DFT results

CuAl2 (I4/mcm), free-standing 1.84 nm thick (110) film, 17 atomic layers, both faces Al-terminated and cut 1.35 Å above the next Al layer, with 4.9 F atoms/nm² adsorbed in an ordered layer on the top face, 300 K, current along [1-1-1]
functional: PBEsol on rescaled r²SCAN geometries
remark: not checked against measurements
ballistic conductance per unit width at E − E$_F$ = -0.2 eV: 16.0 G₀/nm
ballistic conductance per unit width at E − E$_F$ = -0.1 eV: 15.2 G₀/nm
ballistic conductance per unit width at E − E$_F$ = +0.1 eV: 15.6 G₀/nm
ballistic conductance per unit width at E − E$_F$ = +0.2 eV: 15.2 G₀/nm

gas-phase reaction Ir(MeCp)(CO)2 → Ir(MeCp)(CO) + CO
functional: ωB97M(2)//PBE0-D3(BJ)
remark: not checked against measurements; a ground state's spin is unsure
ΔH$_{diss}$(298 K) of the bond: 295.0 kJ mol⁻¹

amorphous 3:1:1 indium-gallium-zinc oxide, In atom (bonded to 5 O; 2.23 Å from the defect) at an O vacancy (charge +2; the missing O was bonded to 3 In; nearest metals In at 2.2 Å, In at 2.2 Å, In at 2.7 Å, In at 3.4 Å and In at 3.6 Å)
functional: HSE06 on r²SCAN geometries
remark: such values missed their lab check, which had only other elements; a learned potential made the glass; includes a lasting rearrangement of the glass; the sign means little, as η is near 1
¹¹⁵In C_Q: -259 MHz

amorphous 2:1:1 indium-gallium-zinc oxide, In atom (bonded to 6 O; 2.62 Å from the defect) at interstitial H (charge +1; as a hydroxyl; nearest metals In at 2.6 Å, In at 2.7 Å, In at 2.7 Å, Zn at 2.8 Å and Ga at 3.2 Å)
functional: HSE06 on r²SCAN geometries
remark: such values missed their lab check, which had only other elements; a learned potential made the glass
¹¹⁵In C_Q: 152 MHz

HfO$_2$:Si in the polar orthorhombic phase at 6.25% cation substitution, the dopants filling adjacent (010) cation planes in turn, Hf$_{30}$Si$_2$O$_{64}$ cell at its equilibrium lattice parameters
functional: DFT-HSE06
remark: not checked against measurements; the polar phase is strongly distorted
mean high-frequency relative permittivity: 4.33

β-silicon nitride, substitutional Rh on the Si site, total magnetic moment 1 μB for q = 0 and 2 μB for q = -1
functional: DD-r²SCAN + one-dimensional multiphonon theory with HSE06 coupling
remark: from an extrapolated curve; other routes probably dominate; such values missed their lab check badly, and real capture can be far faster
hole capture cross-section σ$_p$ at 300 K via direct multiphonon emission, defect charge q = -1 before capture: 5.7e-21 cm²

amorphous HfO$_2$ with a surface OH density of 6.7 nm⁻², surface Hf atom (bonded to 6 O, and to I of the adsorbate; 3.1 Å below the adsorbate-free surface's top heavy atom) beside intact adsorbed HfI4, surface concentration Γ = 0.84 nm⁻²
functional: r²SCAN on r²SCAN+rVV10 geometries
remark: one small patch, and a learned potential made the glass
atoms-in-molecules (AIM) charge on Hf in the ground state: 2.63 e
final-state Bader charge of Hf, including the core-hole charge: 2.75 e

the reaction Al(CH3)2BrCl* → Al(CH3)BrCl* + CH3* on Al-terminated Al3Ti(110)
functional: rev-vdW-DF2
Al-C bond length in the transition state (breaking bond): 2.21 Å
TS imaginary mode frequency with a frozen slab (absolute value): 50 cm-1
net Bader charge of the adsorbate at the transition state: -1.16 e
zero-point energy correction to the forward activation energy: 0.00 eV